DFT results

(010) C16H20Cl2FeMnN6O2 surface [P-1], H-terminated, with N beneath, from the bulk band edges | hybrid DFT (HSE06) | electron affinity (EA): 1.30 eV
(110) Al2 Ba1 N4 O4 Si3 surface [Cmc21], Ba-terminated, with N beneath, from the bulk band edges | DFT (r2SCAN) | electron affinity (EA): 0.81 eV
(11-20) Cd1 S5 Zn4 surface [P3m1], Cd1 S5 Zn4-terminated, with Cd1 S5 Zn4 beneath, from the bulk band edges | hybrid DFT (HSE06) | electron affinity (EA): 3.77 eV
ZnSO4·H2O [C2/c], (010) surface, ending in 2 O over 2 H, from the bulk band edges | hybrid DFT (HSE06) | electron affinity (EA): 2.84 eV
(001) Ca1 P2 Si1 surface [I-42d], terminated by half a plane of P, with CaSi beneath, from the bulk band edges | hybrid DFT (HSE06) | electron affinity (EA): 3.03 eV
Ag2Ga2TeSe3 [C2], (110) surface, ending in Ag over Se, from the bulk band edges | r2SCAN+rVV10 | electron affinity (EA): 4.69 eV
Na3BS3 [C2/c], (11-1) surface, ending in S over Na, from the bulk band edges | DFT (r2SCAN) | electron affinity (EA): 2.08 eV
(001) Fe1 K3 O3 surface [C2/m], terminated by half a plane of K, with K beneath, from the bulk band edges | r2SCAN+U (remark: The ionisation energy lies outside the usual range, so it may be wrong) | electron affinity (EA): -0.98 eV
beta-PtO2 [Pnnm], (110) surface, ending in O over O and 2 Pt, from the bulk band edges | hybrid DFT (HSE06) | electron affinity (EA): 6.49 eV
(101) Ga2 Ge1 S1 surface [I-42d], terminated by half a plane of Ga, with Ge, Ga and Ge beneath, from the bulk band edges | hybrid DFT (HSE06) | electron affinity (EA): 3.54 eV
C6H6CuN5 [Pmmn], (010) surface, ending in 2 H (out of NH2) over C, H, C, N (out of NH2), CuC2N3, NH2, C, C, H, H, C, C and NH2, from the bulk band edges | hybrid DFT (HSE06) | electron affinity (EA): -0.57 eV
GaAlAsP [R3m], (01-18) surface, ending in GaAlAsP over GaAlAsP, from the bulk band edges | DFT (r2SCAN) | electron affinity (EA): 3.82 eV